Fr<sub>2</sub>NbSeBr<sub>5</sub> (space group I4mm, #107), neutral interstitial He atom, cell size N<sub>atoms</sub> = 36 by hybrid DFT (HSE06) → calculated widest gap near the Fermi level 2.322 eV, calculated gap between filled and empty levels 2.322 eV
tetragonal antiperovskite Li<sub>2</sub>HOCl, neutral vacancy on the H sublattice, cell size N<sub>atoms</sub> = 40 by HSE06+D3(BJ) → calculated widest gap near the Fermi level 3.549 eV, calculated gap between filled and empty levels 3.470 eV, net spin moment of the cell 1 μB, largest spin moment on one atom 0.829 μB
CaSc2SiN4 (space group Cmcm), neutral Sc vacancy, 48-atom cell by HISS (remark: doubtful) → calculated widest gap near the Fermi level 0.959 eV
triclinic La<sub>2</sub>W<sub>2</sub>O<sub>9</sub> by hybrid DFT (HSE06) → calculated widest gap near the Fermi level 4.507 eV, calculated gap between filled and empty levels 4.507 eV
CuMoO4-III (space group P-1) by HISS (remark: not the ground state) → calculated widest gap near the Fermi level 3.600 eV, calculated gap between filled and empty levels 3.600 eV, largest spin moment on one atom 0.802 μB
Sr<sub>2</sub>AlNbO<sub>6</sub> (strontium aluminum niobium oxide) (space group Fm-3m, #225), Ge substitutional on Al, sublattice concentration 1/4 by hybrid DFT (HSE06) → calculated widest gap near the Fermi level 4.262 eV, calculated gap between filled and empty levels 0.000 eV
aluminium trichloride, point defect Zn_Al in a sheet, substituted fraction x = 1/8 by r²SCAN+rVV10 → calculated widest gap near the Fermi level 5.844 eV, calculated gap between filled and empty levels 0.000 eV
ZnAt<sub>2</sub> (space group I-42d, #122), neutral antisite At on the Zn sublattice, cell size N<sub>atoms</sub> = 30 by DFT (PBEsol) → calculated widest gap near the Fermi level 0.863 eV, calculated gap between filled and empty levels 0.226 eV
In2Ga3PAs4 (space group Cm) by DFT (r2SCAN) → calculated widest gap near the Fermi level 0.612 eV, calculated gap between filled and empty levels 0.612 eV
Mg<sub>3</sub>ZnO<sub>4</sub> (magnesium zinc oxide) (space group P-43m, #215), Cl substitutional on O, sublattice concentration 1/16 by DFT (r2SCAN) → calculated widest gap near the Fermi level 3.201 eV, calculated gap between filled and empty levels 0.000 eV
MgY<sub>2</sub>HfO<sub>6</sub> (magnesium yttrium hafnium oxide) (space group R3, #146), P substitutional on O (site 1 of 2), sublattice concentration 1/24 by r²SCAN+D3(BJ) → calculated widest gap near the Fermi level 2.583 eV, calculated gap between filled and empty levels 1.259 eV
high-pressure UO<sub>3</sub> by HISS → calculated widest gap near the Fermi level 4.604 eV, calculated gap between filled and empty levels 4.604 eV [observed: UO3 (phase not stated): band gap 2.3 eV]